- gaseous TiCl4(py)⁺, doublet, cation of: tetrachloro(pyridine)titanium: ωB97X-D3(BJ) θ<sub>max</sub>(Cl–Ti–N) 149 °